First-principles data

| Formula | Space group | System | Theory | Result |
|---|---|---|---|---|
| GeBi2Te4 | - | sheet, under +1% of biaxial strain in its plane | DFT-PBEsol | electron affinity 4.38 eV |
| NiCuAl | I4mm | (110) surface, 12.3 Å film | DFT (LDA) | work function 4.89 eV |